Computed values

Task: estimate the DFT-r2SCAN result for the Co-Au-In-Bi compound CoAuInBi (Pmn2₁, no. 31) (+3% [001]/[010] shear strain).
Answer: average nearest-neighbor distance ⟨dNN⟩ 2.651 angstrom, minimum distance from Au to its nearest neighbors 2.726 angstrom and longest Au bond length in the first coordination shell 3.507 angstrom

Q: What does GFN1-xTB (tight binding) give for As₂Ga₃P (I4̄m2, no. 119)?
A: The V/N is 23.5 Å^3/atom.